reaction Ta(N(CH3)2)5(g) + 2 SiH4(g) → TaSi2(s) + 5 HCN(g) + 9 H2(g) + 5 CH3(g) | RPBE//rev-vdW-DF2 (remark: this method missed its lab check, putting depositions too far uphill) | ΔE_rxn (electronic) 15.08 eV | free energy of reaction, ΔGr, at 200 °C and a partial pressure of 1 bar for each gas 1.80 eV | free energy of reaction, ΔGr, at 300 °C and a partial pressure of 1 bar for each gas -0.49 eV | free energy of reaction, ΔGr, at 400 °C and a partial pressure of 1 bar for each gas -2.81 eV